DFT results

* TMA precursor adsorbed on bare Co(0001), coverage 1.19 per nm², reacted: split into AlCH3 (on Co) and 2 × CH3 (on Co), 2 Al-C bonds opened: r2SCAN+rVV10 nonlocal dispersion contribution to the adsorption energy -0.60 eV
* atomic H adsorbed on fluorinated β-Ga2O3(010), with 2.9 terminal F and 8.7 bridging F per nm², coverage 0.73 per nm²: r2SCAN+rVV10 (remark: a self-trapped state could be lower; the gap nearly closes, so it's sensitive to the cell and method; the surface is metastable, as it has a lower form) nonlocal dispersion contribution to the adsorption energy -0.03 eV, adsorption ΔZPE 0.33 eV, highest harmonic ν̃ of the adsorbate 3540 1/cm
* H2O/AlN(10-10) adsorption system with a bare substrate, coverage 1.08 per nm², reacted: split into OH (on Al) and H (on N), 1 O-H bond opened: r2SCAN+rVV10 nonlocal dispersion contribution to the adsorption energy -0.10 eV
* HCl adsorbed on bare wurtzite ZnO(10-10), coverage 0.75 per nm², reacted: split into Cl (on Zn) and H (on O), 1 Cl-H bond opened: r2SCAN+rVV10 nonlocal dispersion contribution to the adsorption energy -0.14 eV
* HF/RuO2(110) adsorption system with a bare substrate, coverage 0.85 per nm², reacted: split into F (on Ru) and H (on O), 1 F-H bond opened: r2SCAN+rVV10 (remark: the slab's magnetism is unchecked; the slab's magnetism is probably much exaggerated) nonlocal dispersion contribution to the adsorption energy -0.12 eV
* AlMe3 adsorbed on bare Si0.5Ge0.5(100), with buckled dimers (p(2×2)), coverage 0.82 per nm², reacted: split into AlC2H6 (on Ge and Si) and CH3 (on Si), 1 Al-C bond opened: r2SCAN+rVV10 (remark: one random arrangement of the alloy) nonlocal dispersion contribution to the adsorption energy -0.40 eV
* XeF2 on the unpassivated, Ti-terminated (111) surface of TiN, coverage 1.08 per nm², reacted: split into Xe (on Ti) and 2 × F (on Ti), 2 Xe-F bonds opened: r2SCAN+rVV10 (remark: the slab's magnetism is unchecked; the slab's magnetism is probably much exaggerated) nonlocal dispersion contribution to the adsorption energy -0.28 eV
* NF3 adsorbed on bare cubic TaN(100), distorted, coverage 0.65 per nm², reacted: split into N (on Ta) and 3 × F (on Ta), 3 F-N bonds opened: r2SCAN+rVV10 (remark: the thin slab distorts; the surface is metastable, as it has a lower form) nonlocal dispersion contribution to the adsorption energy -0.08 eV